Simulation summary

DD-r2SCAN run on c-Si, Se_Si–Pt_Si pair, in its lowest form at each charge finished: P_min (q = +2, EF at VBM), lowest principal value of the elastic dipole tensor Pij (P > 0 for expansion) = -4.2 eV, elastic dipole tensor, middle principal component, q = +2, EF at VBM, positive if the defect expands the lattice = -4.2 eV, P_max(q = +2, EF = E_VBM), largest eigenvalue of the elastic dipole tensor (positive = expansion) = 13.5 eV